Formula & Symmetry & System & Functional & Remark & Work function [eV] \\
\hline
As$_2$Hf$_4$PSb(11$\bar{2}$0) surface & P$\bar{6}$m2 & 9.4 Å thick & r2SCAN & - & 4.01 \\
AlCu$_4$(100) surface & I4/m & 8.6 Å thick & r2SCAN & - & 4.33 \\
BaCoNiP$_2$ & - & slab model of the (100) surface, approximately 8 Å thick, with Ca on the outermost Ba sites & PBEsol & - & 4.22 \\
Ag8Cu & - & (100) film, about 9 Å thick ({731} on the underlying cubic axes) & HSE06 & - & 4.05 \\
BaNi$_3$(11$\bar{2}$0) surface & P6$_3$/mmc & 10.2 Å thick & r2SCAN & - & 2.93 \\
GeNi$_5$S$_2$ & I4/mmm & 2D form, 2-layer & HISS & - & 5.79 \\
Al$_4$GePt(101) surface & P4/mmm & 13.8 Å thick & r2SCAN & doubtful & 3.99 \\
C$_3$Hf$_2$Ta$_2$(001) surface & C2/m & 5.3 Å thick & PBEsol & - & 3.92 \\
AsCa(10$\bar{1}$0) surface & P$\bar{6}$2m & 11.3 Å thick & BEEF-vdW & - & 3.43 \\
Cu$_3$Sn & - & slab model of the (001) surface, approximately 10 Å thick, with Ti on the outermost Sn sites & HSE06 & - & 3.73 \\
Hf$_2$Rh$_3$Zr$_3$(100) surface & Immm & 8.5 Å thick & PBEsol & - & 3.93 \\
ZrPd2In & - & (110) film, about 7 Å thick, with Ga for the outermost In & TASK & - & 3.77 \\